Calculations on rhombohedral RuB2 (ruthenium diboride) [R-3m] with DFT-r2SCAN yield a net magnetization of 0.00 μ_B/atom.